| Crystal | Symmetry | Case | Method | Result |
|---|---|---|---|---|
| Ca2Co2Mg | Immm, No. 71 | - | r2SCAN+SOC | density of states within about 0.2 eV of the Fermi energy 0.868 states/eV per atom; highest spin magnetic moment among all atomic sites 1.295 Bohr magnetons; largest magnitude of the atomic orbital moment μL 0.076 Bohr magnetons |
| Ag2BiGaSe4 | C2/m, No. 12 | lattice fixed to that of Ag2BiInSe4 | PBEsol | density of states within about 0.2 eV of the Fermi energy 0.242 states/eV per atom |
| AsFeIr | P-62m, No. 189 | lattice fixed to that of FeCoAs | TM | density of states within about 0.2 eV of the Fermi energy 0.193 states/eV per atom; spin polarization near EF -34.92 %; highest spin magnetic moment among all atomic sites 2.021 Bohr magnetons |
| Ni7Ta2 | C2/m, No. 12 | - | PBEsol | density of states within about 0.2 eV of the Fermi energy 0.696 states/eV per atom |
| TeTi7 | Fm-3m, No. 225 | 3 GPa | BEEF-vdW | density of states within about 0.2 eV of the Fermi energy 1.364 states/eV per atom |
| Pt2NiCu3 | C2/m | - | HSE06 | density of states within about 0.2 eV of the Fermi energy 0.341 states/eV per atom |
| Al3Hf3NiPt2 | P-62m, No. 189 | uniaxial strain ∥ [0001]: +1.6% | MS2 | density of states within about 0.2 eV of the Fermi energy 0.369 states/eV per atom |
| AgY4Zn | P4/mmm, No. 123 | - | vdW-DF-C09 | density of states within about 0.2 eV of the Fermi energy 1.403 states/eV per atom |
| RuY | Pm-3m, No. 221 | under uniaxial strain of -2.25% in the [111] direction, other dimensions fixed | WC | density of states within about 0.2 eV of the Fermi energy 0.824 states/eV per atom; mean Fermi speed 5.717 10⁵ m/s; strain energy 5.668 meV atom⁻¹; applied uniaxial stress (σ > 0 for tension) -4.648 GPa |
| Ti5In2 | C2/m | -3% uniaxial strain along [001], other dimensions held | rMS-RPBEl | density of states within about 0.2 eV of the Fermi energy 0.932 states/eV per atom |
| AlCCoFe2 | P4/mmm, No. 123 | - | OFR2 | density of states within about 0.2 eV of the Fermi energy 0.731 states/eV per atom; spin polarization near EF -47.01 %; highest spin magnetic moment among all atomic sites 1.045 Bohr magnetons |
| Ag2CoSn4 | C2/m, No. 12 | lattice fixed to that of PdAg2Sn4 | optB88-vdW | density of states within about 0.2 eV of the Fermi energy 0.404 states/eV per atom |
| AuAlSe2 | R3m | - | PBEsol | density of states within about 0.2 eV of the Fermi energy 0.177 states/eV per atom; mean Fermi speed 3.509 10⁵ m/s |
| Co2Fe3MnPd2 | Amm2, No. 38 | 15 GPa | r2SCAN | density of states within about 0.2 eV of the Fermi energy 0.723 states/eV per atom; spin polarization near EF -67.04 %; highest spin magnetic moment among all atomic sites 3.375 Bohr magnetons |
| Fe3Hf4Mn | P4/mmm, No. 123 | - | r2SCAN+SOC | density of states within about 0.2 eV of the Fermi energy 0.404 states/eV per atom; highest spin magnetic moment among all atomic sites 0.854 Bohr magnetons; largest magnitude of the atomic orbital moment μL 0.013 Bohr magnetons |
| RuTa5 | C2/m, No. 12 | (001)-plane biaxial strain: -1.5%, cell clamped out of plane | r2SCAN | density of states within about 0.2 eV of the Fermi energy 0.659 states/eV per atom; strain energy 13.16 meV atom⁻¹; average of the two in-plane principal stresses (tension taken as positive) -8.261 GPa |
| GaMg | C2/m, No. 12 | uniaxial strain ∥ [001]: -0.8% | vdW-DF-cx | density of states within about 0.2 eV of the Fermi energy 0.367 states/eV per atom; mean Fermi speed 10.79 10⁵ m/s |
| BiCu2In3 | Fmm2, No. 42 | - | WC | density of states within about 0.2 eV of the Fermi energy 0.394 states/eV per atom |
| BMg2Pt4 | Cmmm, No. 65 | 3 GPa | r2SCAN | density of states within about 0.2 eV of the Fermi energy 0.281 states/eV per atom |
| Co5Mo2Rh | Amm2, No. 38 | biaxial ε∥ = +1%, (010) plane | HSE06 | density of states within about 0.2 eV of the Fermi energy 0.434 states/eV per atom; spin polarization near EF 32.87 %; highest spin magnetic moment among all atomic sites 1.746 Bohr magnetons |
| Au7Ag2 | P-31m | - | HSE06 | density of states within about 0.2 eV of the Fermi energy 0.212 states/eV per atom |
| AlCo4Ru3 | Cm, No. 8 | lattice fixed to that of Co4Cu3Al | PBEsol | density of states within about 0.2 eV of the Fermi energy 1.184 states/eV per atom; spin polarization near EF -14.46 %; highest spin magnetic moment among all atomic sites 1.192 Bohr magnetons |
| B4Ta3 | Immm, No. 71 | biaxial ε∥ = -1.2%, (001) plane | SCAN | density of states within about 0.2 eV of the Fermi energy 0.247 states/eV per atom |
| ZrTiSe3Te | Cm | at 4.5 GPa | HSE06 | density of states within about 0.2 eV of the Fermi energy 0.090 states/eV per atom |
| Ag2CuO | C2/m, No. 12 | - | LDA+U | density of states within about 0.2 eV of the Fermi energy 0.164 states/eV per atom |
| NiRu3W2 | Cm, No. 8 | biaxial ε∥ = +2.4%, (100) plane | rev-vdW-DF2 | density of states within about 0.2 eV of the Fermi energy 1.105 states/eV per atom |
| TiW8 | I4/mmm, No. 139 | - | LDA | density of states within about 0.2 eV of the Fermi energy 0.371 states/eV per atom |
| 1T-PdSe2 | - | relaxed from the octahedral 1T phase | LDA | density of states within about 0.2 eV of the Fermi energy 0.419 states/eV per atom; mean Fermi speed 5.575 10⁵ m/s |
| Ga5RhU | P4/mmm, No. 123 | - | PBEsol | density of states within about 0.2 eV of the Fermi energy 0.627 states/eV per atom |
| Ge2Se3 | R-3, No. 148 | - | r2SCAN+rVV10 | density of states within about 0.2 eV of the Fermi energy 0.571 states/eV per atom |
| Cr2N4NbW | P3m1, No. 156 | (0001)-plane biaxial strain: +1.6%, cell clamped out of plane | r2SCAN | density of states within about 0.2 eV of the Fermi energy 0.380 states/eV per atom; average of the two in-plane principal stresses (tension taken as positive) 9.530 GPa |
| LaIr2Zn2 | I4/mmm | +5.4% shear strain between [100] and [001] | HSE06 | density of states within about 0.2 eV of the Fermi energy 0.316 states/eV per atom; strain energy 3.782 meV atom⁻¹; shear stress component 1.142 GPa |